Mo7N6 in R-3m, No. 166 was studied in DFT-r2SCAN, where its volume per atom equals 10.4 Å³ per atom.